Compound & Case & Theory & Remark & Result \\
\hline
bare Mo(110) slab & reaction SiMe2(NMe2)2 → SiMe2(NMe2)* + NMe2* (SiMe2(NMe2)2 = bis(dimethylamino)dimethylsilane), simulation cell cross-section 1.12 nm² & r2SCAN+rVV10 & not checked against measurements & energy of the adsorbed products relative to the separated reactants -2.49 eV \\
MoF6 on fluorinated m-HfO2(001) (7.6 bridging F/nm²) & molecular adsorption, coverage 0.95 nm⁻² & rev-vdW-DF2//r2SCAN+rVV10 & not checked against measurements; partly dissociated, with a bond stretched by over 18%; one of several forms of this termination; the surface is metastable, as it has a lower form; at best metastable, as a reacted form is lower in r2SCAN+rVV10 & binding energy to the surface (negative if bound) -1.01 eV \\
step Ti(C2H5)(CH3)Cl2* + H* → Ti(CH3)Cl2* + C2H6* on Al3Ti(110) with Al termination & - & optB88-vdW//rev-vdW-DF2 & this method puts whole depositions too far uphill & ΔE_rxn (species adsorbed separately) -0.27 eV \\
polar orthorhombic (Pca21) ZrO2 with Sr on 3.12% of the cation sites and compensating vacancies on 1.56% of the O sites & (111) film at +2% biaxial strain, one quasi-random Zr31SrO63 cell, single domain, axis 1 the long one and 3 along the polarization as counted from fluorite & r2SCAN+rVV10 & not checked against measurements & stiffness coefficient C44 76 GPa; stiffness coefficient C55 61 GPa; stiffness coefficient C66 94 GPa \\